Q: What does SevenNet-l3i5 (machine-learned potential) give for Ni<sub>2</sub>CoFeB<sub>4</sub> (Pm)?
A: The Voigt–Reuss–Hill shear modulus is 84.51 GPa and the VRH-averaged elastic modulus E is 229.0 GPa.

Q: What does PET-OMat-S (machine-learned potential) give for MnTe<sub>2</sub> (Pa-3) (in the unit cell of RuTe<sub>2</sub>)?
A: The Voigt–Reuss–Hill shear modulus is 58.37 GPa, the VRH-averaged elastic modulus E is 122.0 GPa, the elastic modulus C<sub>11</sub> is 129.3 GPa, the elastic modulus C<sub>12</sub> is 2.28 GPa, the elastic modulus C<sub>44</sub> is 55.16 GPa and the Poisson's ratio (Hill) is 0.045.